CaPdNiP2 (space group I-4m2), (100) slab, 4.0-Å-thick slab by DFT-r2SCAN -> work function 3.71 eV
Zr3RhPd2Al3 (space group P-62m), (10-10) slab, 12.4-Å-thick slab by r2SCAN+rVV10 -> work function 3.80 eV
Fe2Pt2PdNi2 (space group C2/m), (100) surface, 8.1 Å film by DFT-PBEsol -> work function 4.64 eV
PtCuAl (space group P-3m1), (11-20) slab, 8.5-Å-thick slab by DFT-HSE06 (remark: doubtful) -> work function 4.97 eV
Nb2W2Mo (space group Fmm2), (110) slab, 6.5-Å-thick slab by DFT-HSE06 -> work function 3.92 eV
RuCuAl4 (space group P4/nbm), (100) surface, 11.9 Å film by DFT-HSE06 -> work function 4.29 eV
SrCo2GeP (space group I4mm), (100) slab, 3.8-Å-thick slab by DFT-HSE06 -> work function 4.31 eV
CaZn2Al2, thin (100)-oriented layer, ca. 8 Å thick, outermost aluminum exchanged for silicon by DFT (LDA) -> work function 4.08 eV
YPt2Cu (space group I4/mmm), (100) surface, 10.2 Å film by DFT-PBEsol -> work function 3.85 eV
Ru2O5 (space group C2/m), (100) slab, 7.7-Å-thick slab by WC -> work function 5.42 eV
Nb4V2C3 (space group P31m), (10-10) slab, 9.1-Å-thick slab by DFT-HSE06 -> work function 3.28 eV
D0a NbPt3, (100) slab, 4.6-Å-thick slab by DFT-PBEsol -> work function 5.34 eV
NiAgCu2Al6 (space group Cm), (010) slab, 8.2-Å-thick slab by DFT-PBEsol -> work function 4.66 eV
CaLa4Ag5 (space group P4/mmm), (110) slab, 7.8-Å-thick slab by DFT-PBEsol -> work function 2.99 eV
pyrite-type platinum(IV) oxide, (111) slab, 8.5-Å-thick slab by DFT-r2SCAN -> work function 6.85 eV
AuBiTe, thin (001)-oriented layer, thickness ≈ 10 Å, indices referred to the ordered cell, As substituted for the outermost Bi by DFT-r2SCAN -> work function 5.01 eV
Sc3Ru2Au (space group P4/mmm), (110) surface, 9.2 Å film by DFT-r2SCAN -> work function 4.03 eV
SrCoSi (space group P4/nmm), (100) slab, 9.7-Å-thick slab by DFT-HSE06 -> work function 3.13 eV
Pd7GaAs2 (space group I4/mmm), (100) slab, 3.9-Å-thick slab by WC -> work function 4.64 eV
TiB (space group Cmcm), (100) surface, 8.1 Å film by DFT-r2SCAN -> work function 3.87 eV
Sc5BiSe4 (space group Immm), (100) slab, 7.8-Å-thick slab by DFT-PBEsol -> work function 3.53 eV
Ta2Nb2CN3 (space group P-3m1), (11-20) slab, 6.1-Å-thick slab by optB88-vdW -> work function 4.23 eV
CoNi2, (001) film, about 12 Å thick ({111} on the underlying cubic axes) by DFT-PBEsol -> work function 5.19 eV
AgBSe2, neutral Ag vacancy in a sheet, 32-atom cell by DFT (LDA) -> work function 5.63 eV
ThPt2 (space group I4/mmm), (001) surface, 21.5 Å film by SOGGA -> work function 3.54 eV
YRhZn, (10-10) film, about 12 Å thick (on the ordered crystal's own axes), with Pd for the outermost Rh by HISS+SOC -> work function 3.10 eV
TiAg2Al, (110) film, about 8 Å thick, with Ta for the outermost Ti by DFT-r2SCAN -> work function 4.46 eV
YFe4Si2 (space group P4_2/mnm), (100) slab, 7.0-Å-thick slab by MS-B86bl -> work function 4.44 eV
ZrCu2Si2 (space group I4/mmm), (100) slab, 7.4-Å-thick slab by DFT-PBEsol -> work function 4.66 eV
Y4CN (space group Imma), (110) slab, 10.0-Å-thick slab by DFT (LDA) -> work function 2.18 eV
CaIr2O6 (space group P-31m), (10-11) slab, 13.2-Å-thick slab by DFT-PBEsol (remark: doubtful) -> work function 5.22 eV
Sc8FeCu2 (space group C2/m), (110) slab, 13.4-Å-thick slab by DFT-r2SCAN -> work function 3.18 eV